First-principles data

formula & case & functional & shortest adsorbate–surface O–Ti distance (O of the adsorbate, Ti of the surface) [Å] & shortest adsorbate–surface Mo–N distance (Mo of the adsorbate, N of the surface) [Å] & shortest adsorbate–surface Br–Ti distance (Br of the adsorbate, Ti of the surface) [Å] & maximum relative elongation of the molecule's Mo–Br bonds on adsorption [%] & net Bader charge of the adsorbed molecule [e] \\
\hline
clean TiN (100) facet & MoO2Br2 adsorbed, 1.16 nm² cell & r2SCAN+rVV10 & 1.90 & 2.03 & 2.62 & 12 & -1.55 \\